Ba₃InAl₂O₈ (barium indium aluminum oxide) (C2/m) by r²SCAN → 3p-projected electron count per Al site in the occupied bands 0.7, occupied Al 3p band center relative to the valence band maximum -2.49 eV, 2p-projected electron count per O site in the occupied bands 5.2, occupied O 2p band center relative to the valence band maximum -1.48 eV